optB88-vdW//rev-vdW-DF2 predicts that CHCHCCH(O)CH<sub>2</sub>CH<sub>2</sub>CCH* → CHCHCCH(O)CH<sub>2</sub>CH<sub>2</sub>CC* + H* on Rh(100) (remark: the same calculation in rev-vdW-DF2 missed its lab check) has a barrier height from the adsorbed reactant to the transition state of 0.79 eV. RPBE//rev-vdW-DF2 predicts that the reaction CH3CH2I* → CH2CH2I* + H* on Ru(0001) precovered with 1.3 PhEt per nm² (1.59 nm² cell, PhEt: ethylbenzene) (remark: a reactant or product has no intact minimum; further bonds break past the saddle) has a barrier height from the adsorbed reactant to the transition state of 0.15 eV. r2SCAN+rVV10//rev-vdW-DF2 predicts that the bond-breaking step MoCl<sub>4</sub>* → MoCl<sub>3</sub>* + chlorine adatom on molybdenum (110) with a preadsorbed C<sub>2</sub>H<sub>5</sub> density of 3.6 nm⁻² (lateral cell area: 1.12 nm²) (remark: the same calculation in rev-vdW-DF2 missed its lab check on clean surfaces' barriers; it may split as it lands; further bonds break past the saddle) has a barrier height from the adsorbed reactant to the transition state of 0.33 eV. rev-vdW-DF2 predicts that Ir(cyclo[CCH<sub>2</sub>CH<sub>2</sub>CHCHCH<sub>2</sub>CH<sub>2</sub>CH])(ethylcyclopentadienyl)* → Ir(ethylcyclopentadienyl)* + cyclo[CCH<sub>2</sub>CH<sub>2</sub>CHCHCH<sub>2</sub>CH<sub>2</sub>CH]* on the Ir(100) surface (remark: this method missed its lab check; an adsorbate's ring lies on the surface, and has nearly left its metal; the saddle has no imaginary mode on a rigid slab; the barrier may be too low, as DFT didn't follow the whole path) has a barrier height from the adsorbed reactant to the transition state of 1.04 eV.